Crystal, Case, Theory, Remark, "E_TS − E_IS, with the adsorbed state as initial state (IS) [eV]"
β-Si₃N₄(0001) with 6.0 × 10¹⁴ cm⁻² OH and 6.0 × 10¹⁴ cm⁻² NH, "reaction O-H* + MoCl5 → O-MoCl4* + HCl, 1.50 nm² supercell", HSE06-D3(BJ)//r2SCAN+rVV10, r2SCAN+rVV10 missed its lab check on barriers; a higher saddle may lie on the way; includes a surface proton's move; the slab has a lower form, 1.78